Computed values

[optB88-vdW] marcasite FeTe₂ (001) surface (Pnnm, orthorhombic), 3.8 Å film: magnetization M = 0.5 Bohr magnetons per atom